Calculated properties

r²SCAN+rVV10 gives SiCl4 adsorbed on single-layer WSe2 without a substrate (associative (non-dissociative) adsorption at 0.66 nm⁻²) a shortest non-bonded adsorbate Cl to surface Se distance of 3.82 Å and a largest change in Si–Cl bond distance upon adsorption of 0.002 Å.